Computed values

When interstitially incorporated Co in amorphous La2O3 (mean over cells' lowest sites) is calculated with DD-PBE0 on r2SCAN geometries (remark: not checked against measurements; a learned potential made the glass; this method may prefer other sites), the transition level above valence band (+2/+1) is 2.75 eV. When the SiH(OCH3)3 + BH3 → SiH2(OCH3)2 + BH2OCH3 ligand-exchange transition state in the gas phase (singlet path) is calculated with ωB97X-D3(BJ), the B-O distance (forming bond) is 1.45 Å and the B-O Mayer bond order (forming bond) is 0.88. When Tc on Ga's site in β-Ga2O3 (C2/m) (charge +1, spin 3/2, on the Ga site with 6 O at a mean 2.00 Å, about Cs symmetry) is calculated with r2SCAN on HSE06 geometries, the net spin on all the Ga atoms is 0.07 electrons, the net spin on all the O atoms is 0.56 electrons and the net spin on all the Tc atoms is 2.37 electrons. We ran r2SCAN molecular dynamics on the recoil ejection of MgCl from the surface of initially bare MgO(100), with O replaced by 2 Cl at 5.7 per nm² (kick along the outward normal to the group MgCl as a whole with ligands that it shared with its neighbours, which has 5 Mg-Cl and 1 Cl-Mg bonds to the surface and whose Mg lies 1.42 Å below the highest atom, 1.41 nm² cell at 0 K, one trajectory after a recoil of 7.92 eV) and found that its gain in potential energy (at 10.16 fs) is 0.35 eV, its gain in potential energy (at 21.25 fs) is 1.00 eV, its gain in potential energy (at 32.84 fs) is 1.70 eV, its gain in potential energy (at 43.04 fs) is 2.35 eV, its gain in potential energy (at 56.55 fs) is 3.09 eV and its gain in potential energy (at 70.92 fs) is 3.56 eV. We ran ωB97X-D3(BJ) on the entrance-channel complex of the gas-phase ReCl5 + Al(CH3)3 → Re(CH3)Cl4 + Al(CH3)2Cl exchange reaction (triplet) and found that its entropy at 298 K and 1 bar relative to the separated reactants is -147.5 J/(mol K), its total Hirshfeld charge on the first reactant's atoms is 0.30 e and its net spin population on the first reactant's atoms is 1.98. We ran RPBE//r2SCAN+rVV10 on the reaction O-H* + O-Al(acac)2* → (O)2Al(acac)* + Hacac (later ligand exchange; following O-H* + Al(acac)3 → O-Al(acac)2* + Hacac; the grafted Al is bonded to one O and two OH of the surface) on hydroxylated α-Al2O3(0001) slab carrying 15.3 bridging OH groups per square nanometre (1.37 nm² cell) (remark: not checked against measurements) and found that its reaction energy (to the separated products) is 0.30 eV, its reaction energy (to the separated products, at the best site found) is -0.13 eV, its reaction energy (to the adsorbed products, before desorption) is 0.71 eV and its desorption energy of the gaseous product is -0.41 eV. We ran PBEsol on rescaled r2SCAN geometries on the bound Br–vacancy pair, with the vacancy on the Os site, in AlOs (#221) (remark: not checked against measurements; the small cell strains the interstitial, raising its energy) and found that its log10 of the vacancies per host atom needed to trap half of the Br (100 °C) is -82.3, its log10 of the vacancies per host atom needed to trap half of the Br (400 °C) is -46.1 and its log10 of the vacancies per host atom needed to trap half of the Br (800 °C) is -29.3. When Hf migration by the vacancy mechanism in Ru2Al3 (I4/mmm) (on Al's site, paired with a vacancy of Al) is calculated with r²SCAN, the Bader charge of Hf (at the transition state) is 1.35 e, the magnetic moment of Hf (at the transition state) is 0 μB, the relaxation volume (at the transition state) is 2.6 Å³, the shortest Hf-Ru distance (at the transition state) is 2.57 Å and the shortest Hf-Al distance (at the transition state) is 2.71 Å. When an In atom (bonded to 5 O at 2.04 to 2.29 Å) in a-In-Zn-O (cation ratio In:Zn = 2:1) (defect-free, quenched sample 8) is calculated with r2SCAN with semicore states (remark: such values missed their lab check, which had only other elements; a learned potential made the glass), the quadrupole coupling C_Q of ¹¹⁵In is -331 MHz. When Sr_{Hf}-W_{Hf} in ordered Hf0.5Zr0.5O2 (#7) (polar orthorhombic phase, Hf and Zr in alternate (001) planes, charge +1, spin 1/2, about C1 symmetry, nucleus: O with 2 Hf at 2.02 to 2.15 Å and 1 Zr at 2.16 Å, 4.56 Å from the atom with the most spin) is calculated with r2SCAN on HSE06 geometries (remark: this charge is never the stable one; in a test radical the isotropic part was over 25% off the all-electron value), the isotropic ¹⁷O hyperfine coupling a is -4.61 MHz and the axial ¹⁷O hyperfine coupling b (A∥ = a + 2b) is -4.42 MHz. When a Si atom (bonded to O and 3 C) of intact adsorbed SiMe3(OH) on Ir(111) (clean surface) (coverage 0.98 per nm²) is calculated with r2SCAN ΔSCF on r2SCAN+rVV10 geometries (remark: its lab check passed, but had no case like this), the core-level Si 2p3/2 binding energy (from the Fermi level, calibrated to one measured line) is 100.92 eV. We ran harmonic transition-state theory on rev-vdW-DF2 on Ru(acac)3* -> Ru(CH3C(O)CHC(CH2)O)(acac)2* + H* on Ru(0001), CH3 precoverage 5.0 per nm² (1.59 nm² cell, acac: acetylacetonate) (remark: this method missed its lab check on clean surfaces' barriers; any barrier to entering the layer is left out; may be too fast, as any rise to the separated fragments isn't counted) and found that its log10 of the reaction probability per collision from the gas (300 °C, if the layer doesn't block it) is -1.3. We ran DD-PBE0 on HSE06 geometries on Y_{Hf}-H_{i} in ferroelectric orthorhombic HfO2 (charge +1, spin 1/2, about C1 symmetry, nucleus: H with 1 O at 0.97 Å, 2 Hf at 2.42 Å and 1 Y at 2.75 Å, part of the defect, 2.98 Å from the atom with the most spin) (remark: the electron may be partly the host's own) and found that its isotropic ¹H hyperfine coupling a is -0.07 MHz, its axial ¹H hyperfine coupling b (A∥ = a + 2b) is 2.31 MHz and its net spin on the atom (in its Voronoi cell) is -0.002 electrons. We ran DLPNO-CCSD(T)/CBS//B3LYP-D4 plus ωB97M-V/SMD solvation on the aqueous cleavage of the B-O bond of B(OH)2-OSi(OH)3 (a cluster model of borosilicate glass) by F⁻ (no further explicit waters, etchant at 1 mol/L, associative path) (remark: this method missed its lab check; the change with temperature is unreliable; with so few waters the barrier may be far off) and found that its log10 of the Eyring rate per bond in s⁻¹ (80 °C, 1 mol/L of etchant) is 0.6. We ran r2SCAN on HSE06 geometries on Ga on P's site in zinc-blende InP (F-43m) (charge -1, spin 1/2, about C1 symmetry, nucleus: In with 1 Ga at 2.53 Å and 3 P at 2.57 to 2.61 Å, 2.53 Å from the atom with the most spin) and found that its net spin on the atom (in its Voronoi cell) is 0.025 electrons. When breakdown of Pt(CH3)(CO)2 already adsorbed on platinum (111) into Pt(CH3)(CO)* and CO* is calculated with harmonic transition-state theory on optB88-vdW//rev-vdW-DF2 (remark: the same calculation in rev-vdW-DF2 missed its lab check on barriers; a ligand is bound by another atom than usual), the log10 of the forward rate constant in s⁻¹ (200 °C) is 12.3, the log10 of the forward rate constant in s⁻¹ (300 °C) is 12.5 and the log10 of the forward rate constant in s⁻¹ (400 °C) is 12.6. When a surface Ta atom (bonded to H and 10 Ta, and to C and Pt of the adsorbate; 0.2 Å above the adsorbate-free surface's top heavy atom) beside reacted Pt(MeCp)Me3 (split into C8H13Pt (on Ta) and CH3 (on Ta)) on Ta(110) (clean surface) (coverage 0.81 per nm²) is calculated with PBEsol ΔSCF on r2SCAN+rVV10 geometries (remark: its lab check passed, but had no case like this; other products may be lower), the core-level Ta 4f7/2 binding energy (from the Fermi level, calibrated to one measured line) is 22.24 eV and the core-level Ta 4f7/2 binding-energy shift (relative to the substrate's own line) is 0.67 eV. When a P vacancy near the HfO2/In-terminated InP(001) interface (4.9 Å into the InP from interface 2, the lower cation-terminated (001) face of InP against HfO2, at a site bonded to 4 In) is calculated with HSE06 (remark: one site in one model; this method missed its lab check; includes rebonding), the mass-weighted displacement ΔQ between the charge states (+1/-1) is 15.1 amu^½ Å. When the aqueous-phase reaction of HF and H3O⁺ with the Si cluster model SiH2(OH)-SiH3 that breaks the Si–Si bond (3 further explicit waters, etchant at 1 mol/L, its parts already together, associative path) is calculated with PBE0-D3(BJ)/SMD//B3LYP-D4 (remark: this method missed its lab check), the Gibbs energy of the reactant complex relative to the separated reactants (25 °C) is 22.8 kJ/mol, the Gibbs energy of the first transition state relative to the separated reactants (Si-F forms and 3 H transfers, 25 °C) is 46.8 kJ/mol, the Gibbs energy of the intermediate relative to the separated reactants (adduct, 25 °C) is 16.2 kJ/mol, the Gibbs energy of the second transition state relative to the separated reactants (Si-Si breaks and 3 H transfers, 25 °C) is 106.1 kJ/mol and the Gibbs energy of the product complex relative to the separated reactants (25 °C) is -83.9 kJ/mol. When the reaction Si2H6* → SiH3SiH2* + H* on Si-terminated PtSi(011) (axes b < a < c) precovered with 3.8 CH3 per nm² (1.58 nm² cell) is calculated with harmonic transition-state theory on r2SCAN+rVV10//rev-vdW-DF2 (remark: the same calculation in rev-vdW-DF2 missed its lab check on clean surfaces' barriers; any barrier to entering the layer is left out), the log10 of the reaction probability per collision from the gas (300 °C, if the layer doesn't block it) is -1.1. When the gas-phase reaction of dicarbonyl(cyclopentadienyl)ethylruthenium with CH3CH2OH to form Ru(CH3CH2O)(C2H5)(CO)2 and cyclopentadiene is calculated with r2SCAN-D4//ωB97X-D3(BJ) (remark: the same calculation in ωB97M-V missed its lab check on transition metals' reaction enthalpies), the reaction enthalpy at 298 K is 139.0 kJ/mol. When an O atom (bonded to 3 In and 1 Ga; 3.66 Å from the defect) (the higher in coupling of 2 such) at an O vacancy (charge +2; the missing O was bonded to 4 In; nearest metals In at 2.2 Å, In at 2.6 Å, In at 2.7 Å, In at 3.1 Å and In at 3.6 Å) in amorphous In-Ga-Zn oxide (In:Ga:Zn = 3:1:1) is calculated with LAK on r2SCAN geometries (remark: such values missed their lab check; a learned potential made the glass), the quadrupole coupling C_Q of ¹⁷O is 2.21 MHz. When the aqueous cleavage of the Ga-O bond of Ga(OH)2(H2O)-OZn(OH)(H2O)2 (a cluster model of an oxide of In, Ga, Zn or Sn, such as IGZO or ITO) by oxalic acid (3 further explicit waters, etchant at 1 mol/L, a path on which the metal first binds the new group) is calculated with PBE0-D3(BJ)/SMD//B3LYP-D4 (remark: this method missed its lab check; the metal has fewer neighbors than in many solids, so may react far more easily than its film; the metal may hold too few waters; ωB97M-V's barriers on metals are below measured ones; forms with a further bridge, which can be much lower, were left out), the Gibbs energy barrier at 25 °C (largest rise from the reactants or any minimum reached first) is 58.3 kJ/mol and the log10 of the Eyring rate per bond in s⁻¹ (25 °C, 1 mol/L of etchant) is 2.6. We ran PBEsol on r2SCAN geometries on the N recoil in BN (hexagonal BN structure, bonded to 3 B, 192-atom cell at 0 K, at r2SCAN+rVV10's lattice, kicked along [1 -0.27 -0.73 -0.74], 64° from pointing at a bonded neighbour, on a line that passes 0.7 Å from the B atom 4.0 Å ahead, one trajectory after a recoil of 29.7 eV) (remark: not checked against measurements) and found that its energy stored in the relaxed damage is 8.77 eV. We ran r2SCAN+rVV10 on a surface N atom (bonded to Si, and to N of the adsorbate; 0.1 Å below the adsorbate-free surface's top heavy atom) beside reacted NF3 (split into N (on N) and 3 × F (on Si)) on bare β-Si3N4(0001) (coverage 0.67 per nm²) (remark: the surface is metastable, as it has a lower form; other products may be lower) and found that its bond length N-Si is 1.98 Å and its bond length N-N (to the adsorbate) is 1.10 Å. We ran HSE06 on interstitial O near the interface of SiO2 on 4H-SiC(11-20) (3.5 Å into the amorphous SiO2 from interface 1, bonded to 1 O + 1 Si at charge +1, bonded to 2 Si at charge -2) (remark: one site in one model; one charge is only metastable; not converged with the cell's size; this method missed its lab check) and found that its transition level above valence band of 4H-SiC (+1/0) is -1.05 eV, its transition level below conduction band of 4H-SiC (+1/0) is 4.19 eV, its transition level above valence band of amorphous SiO2 (+1/0) is 1.28 eV and its transition level below conduction band of amorphous SiO2 (+1/0) is 6.19 eV. We ran PBEsol on HSE06 geometries on the model's only O atom bonded to three Al and one In in the amorphous Al2O3 in a stack of a-Al2O3 on a-InGaZnO4 (remark: atoms' shifts narrowly missed their lab check; one small model of the interface) and found that its initial-state O 1s binding-energy shift (relative to the mean line inside the amorphous Al2O3) is -0.06 eV. When the aqueous cleavage of the Si-As bond of SiH2(OH)-AsH2 (a cluster model of arsenic-doped silicon) by HF2⁻ with NH4⁺ (3 further explicit waters, etchant at 1 mol/L, its parts already together, an alternative to the lowest path found, associative path) is calculated with PBE0-D3(BJ)/SMD//B3LYP-D4 (remark: this method missed its lab check), the Gibbs energy barrier at 25 °C (largest rise from the reactants or any minimum reached first) is 62.8 kJ/mol. When the reaction Al* + TMEDA(g) → Al(TMEDA)* (TMEDA = tetramethylethylenediamine) at a top Al atom (originally bonded to 5 F) on amorphous-state AlF3 (1.39 nm² cell) is calculated with ωB97M-V//r2SCAN+rVV10 (remark: not checked against measurements; a state may be metastable; one site of one small amorphous model), the reaction energy of the ligand's uptake is -2.16 eV. We ran LAK on r2SCAN geometries on an O atom (bonded to 1 In, 1 Ga and 1 Zn; 3.53 Å from the defect) at an O vacancy (charge +2; the missing O was bonded to 4 In; nearest metals In at 2.3 Å, In at 2.4 Å, In at 2.4 Å, Zn at 2.8 Å and In at 3.3 Å) in amorphous In-Ga-Zn oxide (In:Ga:Zn = 1:1:2) (remark: such values missed their lab check; a learned potential made the glass; includes a lasting rearrangement of the glass) and found that its quadrupole coupling C_Q of ¹⁷O is 4.22 MHz. We ran RPBE on r2SCAN+rVV10 geometries on a short-circuited W(110)/ZrO2(001)/W(110) capacitor with a polar Pca2_1 film (8 cation planes thick, bcc W strained to fit the film, abrupt single-domain model, polarization counted from cubic fluorite, with 1/2 O removed for each outermost cation at its top interface, polarized toward the top interface) (remark: the same calculation in HSE06 missed its lab check) and found that its electron barrier (interface that the polarization points away from) is 1.33 eV, its electron barrier (interface that the polarization points toward) is 1.17 eV, its hole barrier (interface that the polarization points away from) is 2.63 eV and its hole barrier (interface that the polarization points toward) is 2.79 eV. We ran LAK on r2SCAN geometries on an O atom (bonded to 1 In and 2 Ga; 2.32 Å from the defect) at interstitial H (charge -1; as a hydroxyl; nearest metals Ga at 2.4 Å, Ga at 2.6 Å, In at 2.6 Å, Ga at 2.7 Å and In at 3.0 Å) in a-In-Ga-O (cation ratio In:Ga = 1:2) (remark: such values missed their lab check; a learned potential made the glass; metals trap two of the electrons, and in HSE06 such forms are almost never as stable as charge +1) and found that its quadrupole coupling C_Q of ¹⁷O is 4.77 MHz.